trigonal LiRaPt2Al2 [P-3m1, No. 164], (01-12) surface by r2SCAN+rVV10 -> work function φ 3.38 eV
triclinic zinc phosphate (Zn3(PO4)2) [P-1, No. 2] by DFT (PBEsol) -> mass per unit volume 4.44 g cm⁻³; vs experiment: Zn3(PO4)2 (phase not stated): density 3.83 g/cm³
cubic Ra2RuH6 [Fm-3m, No. 225], (111) surface by r2SCAN+rVV10 -> E_surf 0.51 J m⁻²
tetragonal pentatantalum trisilicide, (411) surface by DFT (r2SCAN) -> E_surf 2.60 J m⁻²
monoclinic Zr4ICl3 [Pm, No. 6] by optB86b-vdW -> formation enthalpy -1.26 eV per atom
cubic Pt3Si [Pm-3m, No. 221] by DFT (PBE) -> calculated bandgap 0.00 eV
tetragonal Pd5TlP [P4/mmm, No. 123], (001) surface by RPBE -> adsorption energy of atomic hydrogen at the GGA-RPBE level -0.23 eV, adsorption energy of atomic sulfur at the GGA-RPBE level -0.53 eV, RPBE adsorption energy difference E_ads(H) − E_ads(S) 0.30 eV
Zn-doped (10^18.85 cm⁻³) GaSb alloyed with 12% AlSb and grown at 550 °C with an anion share of 0 by r2SCAN -> log10 p (cm^-3) 19.26, acceptor ionization energy 0.0134 eV, log₁₀ solid solubility (cm⁻³) 20.22, solute supersaturation Δμ -0.446 eV